DFT results

Formula	System	Functional	Remark	Result
amorphous InGaZnO4 of low density (5.24 g/cm³)	O atom (bonded to 1 In and 2 Ga; to 2 In and 2 Ga without the defect; 3.88 Å from the defect) at interstitial H (charge -1; as a hydroxyl; nearest metals In at 2.5 Å, In at 2.7 Å, Zn at 2.8 Å, In at 2.8 Å and In at 3.1 Å)	r2SCAN	not checked against measurements; a learned potential made the glass; metals trap two of the electrons, and in HSE06 such forms are almost never as stable as charge +1; includes a lasting rearrangement of the glass; without the cell's charged background, about 0.2 eV higher per unit of positive charge; with the core hole its sign may differ	initial-state O 1s core-level binding energy shift relative to the O average in the defect-free film -0.39 eV; O 1s BE shift (initial state only, same atom, defective minus pristine) -0.86 eV
O/Ru(0001) adlayer system with atomic O	slab cell with a surface area of 1.02 nm²	harmonic free energies on optB88-vdW//rev-vdW-DF2	rough, and ignores reactions; a lower bound, as no denser layer was counted	equilibrium coverage at 200 °C and 10 Pa O₂ 15.7 per nm²; equilibrium coverage at 300 °C and 10 Pa O₂ 15.7 per nm²; equilibrium coverage at 400 °C and 10 Pa O₂ 15.7 per nm²
amorphous SiO2 with 4.1 OH per nm²	bis(cyclopentadienyl)dihydridomolybdenum adsorbed on a full inhibitor layer of bis(dimethylamino)dimethylsilane (bound by SiMe2(NMe2)2 + H* → SiC4H12N* + C2H7N; 2.1 per nm²), less one molecule per cell,, 1.45 nm² cell	optB88-vdW//r2SCAN+rVV10	not checked against measurements; one patch of a glass that a learned potential made; the reference layer relaxed to a lower form; the slab has a lower form	adsorption energy for molecular (undissociated) adsorption, negative if favourable -1.02 eV
EtSH adsorbed on chlorinated monoclinic HfO2(-111), with 2.3 terminal Cl and 6.9 bridging Cl per nm²	associative (non-dissociative) adsorption at 0.76 nm⁻²	r2SCAN+rVV10	-	shortest H-bond distance r(H···Cl), adsorbate S-H donor 2.58 Å